DFT results

According to Boltzmann equation in PET-MAD, on a structure that the potential relaxed and DFT didn't, MgLaAsO (space group P4/nmm) (temperature: 300) has a share of the lattice thermal conductivity that is tunnelling between modes at 300 K by the Boltzmann equation in a learned potential of 1.33 %, a share of the heat-carrying phonons' scattering that is by four-phonon collisions at 300 K by the Boltzmann equation in a learned potential of 7.3 %, a free path beyond which half of the heat is carried at 300 K by the Boltzmann equation in a learned potential of 30.3 nm, a lattice thermal conductivity along a at 300 K by the Boltzmann equation in a learned potential of 12.32 W/(m K), a lattice thermal conductivity along b at 300 K by the Boltzmann equation in a learned potential of 12.32 W/(m K) and a lattice thermal conductivity along c at 300 K by the Boltzmann equation in a learned potential of 3.45 W/(m K).